Calculated properties

r2SCAN+rVV10 gives Sb2Po2S (No. 166) a mean Bader basin volume V_Bader of Sb of 24.9 Å^3, a mean Bader basin volume V_Bader of Po of 40.5 Å^3 and a mean Bader basin volume V_Bader of S of 24.8 Å^3.
r2SCAN+rVV10 predicts that Ba6Se3I2 (C2/m) has a mean Bader basin volume V_Bader of Ba of 34.2 Å^3, a mean Bader basin volume V_Bader of Se of 43.4 Å^3 and a mean Bader basin volume V_Bader of I of 51.7 Å^3.
DFT (r2SCAN) gives Cu3Pd3S8 (No. 166) a mean Bader basin volume V_Bader of Cu of 12.5 Å^3, a mean Bader basin volume V_Bader of Pd of 13.9 Å^3 and a mean Bader basin volume V_Bader of S of 20.3 Å^3.
DFT (r2SCAN) gives NaMgBr2Cl (No. 63) a mean Bader basin volume V_Bader of Na of 10.0 Å^3, a mean Bader basin volume V_Bader of Mg of 5.9 Å^3, a mean Bader basin volume V_Bader of Br of 36.9 Å^3 and a mean Bader basin volume V_Bader of Cl of 31.1 Å^3.
r2SCAN+rVV10 gives SrZn3As3 (No. 176) a mean Bader basin volume V_Bader of Sr of 18.5 Å^3, a mean Bader basin volume V_Bader of Zn of 16.6 Å^3 and a mean Bader basin volume V_Bader of As of 30.3 Å^3.
DFT (r2SCAN) gives LaMg11Al (No. 12) a mean Bader basin volume V_Bader of La of 29.7 Å^3, a mean Bader basin volume V_Bader of Mg of 14.9 Å^3 and a mean Bader basin volume V_Bader of Al of 67.7 Å^3.
DFT (r2SCAN) gives LuNiP (P63/mmc) a mean Bader basin volume V_Bader of Lu of 13.6 Å^3, a mean Bader basin volume V_Bader of Ni of 14.4 Å^3 and a mean Bader basin volume V_Bader of P of 19.6 Å^3.
r2SCAN+rVV10 gives NaPaSe2 (No. 166) a mean Bader basin volume V_Bader of Na of 9.2 Å^3, a mean Bader basin volume V_Bader of Pa of 22.6 Å^3 and a mean Bader basin volume V_Bader of Se of 34.8 Å^3.
DFT (r2SCAN) gives YGeSbO5 (Pbca) a mean Bader basin volume V_Bader of Y of 12.3 Å^3, a mean Bader basin volume V_Bader of Ge of 7.8 Å^3, a mean Bader basin volume V_Bader of Sb of 19.0 Å^3 and a mean Bader basin volume V_Bader of O of 14.2 Å^3.
DFT (r2SCAN) gives Ir3Cu (No. 166) a mean Bader basin volume V_Bader of Ir of 14.7 Å^3 and a mean Bader basin volume V_Bader of Cu of 10.7 Å^3.
DFT (r2SCAN) gives NaCoS2 (No. 164) a mean Bader basin volume V_Bader of Na of 8.8 Å^3, a mean Bader basin volume V_Bader of Co of 9.3 Å^3 and a mean Bader basin volume V_Bader of S of 23.2 Å^3.
r2SCAN+rVV10 gives K2Th2PuTe6 (No. 12) a mean Bader basin volume V_Bader of K of 22.7 Å^3, a mean Bader basin volume V_Bader of Th of 24.3 Å^3, a mean Bader basin volume V_Bader of Pu of 24.6 Å^3 and a mean Bader basin volume V_Bader of Te of 51.6 Å^3.